DFT results

[r2SCAN+rVV10] capacitor at V = 0 (film: wurtzite Ga0.67Sc0.33N (0001), both electrodes: TaC (111) with C termination), 8 cation planes thick, ordered alloy with zigzag chains of the rarer cation, rock-salt TaC strained to fit the film, abrupt single-domain model, at the interface that the polarization points away from (remark: not checked against measurements): number of contacts from film N to electrode C, normalized by interface area = 10.6 per nm², shortest contact distance between film N and electrode C atoms = 1.43 angstrom, average length of interfacial contacts between N atoms of the film and C atoms of the electrode = 1.43 angstrom, number of contacts from film Sc to electrode C, normalized by interface area = 10.6 per nm², shortest contact distance between film Sc and electrode C atoms = 2.36 angstrom, average length of interfacial contacts between Sc atoms of the film and C atoms of the electrode = 2.37 angstrom